Computed values

crystal & space group & functional & remark & energy given off on taking up solid Ni [eV per Ni atom] \\
\hline
TaWC$_2$ & P$\bar{6}$m2 & r2SCAN & the crystal is unstable & 1.95 \\